Simulation summary

formula & symmetry & case & theory & result \\
\hline
Al$_3$BP$_4$ & Cm, no. 8 & (010) slab, slab thickness = 3.7 Å & GGA-PBE & surface energy 0.5 J/m2 \\
ordered W$_{0.5}$Mo$_{0.5}$S$_{1.5}$Se$_{0.5}$ & Cm, no. 8 & Re incorporated on the Mo sublattice (next to 5 S and 1 Se), 1 of 4 replaced & r2SCAN+D3(BJ) & a-axis length 25.71 Å; b-axis lattice constant 3.202 Å; unit-cell parameter c 5.536 Å; average bond length at the dopant site (6 nearest neighbors) 2.414 Å; ΔV$_{atom}$/V$_{atom}$ -0.063 % \\